Calculated properties

1. amorphous In-Ga oxide (In:Ga = 1:1), O atom (bonded to 1 In and 2 Ga; 2.54 Å from the defect) at an O vacancy with one H 3.3 Å away (charge -1; as H on metal; the missing O was bonded to 1 In and 2 Ga; the metals nearest to the vacant site are In at 1.5 Å, Ga at 1.7 Å, Ga at 2.7 Å, Ga at 3.5 Å and In at 3.7 Å): DFT (r2SCAN) (remark: not checked against measurements; a learned potential made the glass; metals trap two of the electrons, and in HSE06 such forms are almost never as stable as charge +1; without the cell's charged background, about 0.2 eV higher per unit of positive charge; with the core hole its sign may differ) initial-state O 1s core-level binding energy shift relative to the O average in the defect-free film 0.03 eV, O 1s BE shift (initial state only, same atom, defective minus pristine) 0.05 eV
2. amorphous InGaO_x (In/Ga = 2/1), O atom (bonded to 1 In and 3 Ga; 2.74 Å from the defect) at an O vacancy holding one H (charge +1; as H on metal; the missing O was bonded to 1 In and 2 Ga; nearest metals Ga at 1.9 Å, Ga at 2.5 Å, In at 2.6 Å, In at 2.9 Å and Ga at 3.6 Å): DFT (r2SCAN) (remark: not checked against measurements; a learned potential made the glass; without the cell's charged background, about 0.2 eV higher per unit of positive charge; with the core hole its sign may differ) initial-state O 1s core-level binding energy shift relative to the O average in the defect-free film 0.82 eV, O 1s BE shift (initial state only, same atom, defective minus pristine) 0.09 eV
3. amorphous InZnO_x (In/Zn = 1/2), O atom (bonded to 2 In and 2 Zn; 3.35 Å from the defect) at an O vacancy (charge 0; the missing O was bonded to 2 In and 2 Zn; nearest metals In at 1.5 Å, Zn at 1.9 Å, Zn at 2.4 Å, In at 2.5 Å and Zn at 2.9 Å): DFT (r2SCAN) (remark: not checked against measurements; a learned potential made the glass; includes a lasting rearrangement of the glass; with the core hole its sign may differ) initial-state O 1s core-level binding energy shift relative to the O average in the defect-free film 0.10 eV, O 1s BE shift (initial state only, same atom, defective minus pristine) 0.14 eV
4. amorphous InGaO_x (In/Ga = 1/5), O atom (bonded to 1 In and 2 Ga; 3.14 Å from the defect) at an O vacancy with two H 4.0 and 5.8 Å away (charge +2; as one H on metal and a hydroxyl; the missing O was bonded to 3 Ga; the metals nearest to the vacant site are Ga at 2.1 Å, Ga at 2.2 Å, Ga at 2.6 Å, Ga at 2.8 Å and Ga at 3.0 Å): DFT (r2SCAN) (remark: not checked against measurements; a learned potential made the glass; includes a lasting rearrangement of the glass; without the cell's charged background, about 0.2 eV higher per unit of positive charge; with the core hole its sign may differ) initial-state O 1s core-level binding energy shift relative to the O average in the defect-free film 0.43 eV, O 1s BE shift (initial state only, same atom, defective minus pristine) 0.19 eV